Simulation summary

Task: estimate the rev-vdW-DF2 result for CH3CHOH adsorbed on Ir(111) precovered with 11.6 F per nm² (1.03 nm² cell).
Answer: shortest bond from adsorbate C to surface Ir 2.13 Å, shortest bond from adsorbate O to surface Ir 2.14 Å, longest C-H bond length within the adsorbate 1.14 Å, C-C bond length within the adsorbate 1.50 Å, C-O bond length within the adsorbate 1.47 Å and O-H bond length within the adsorbate 1.01 Å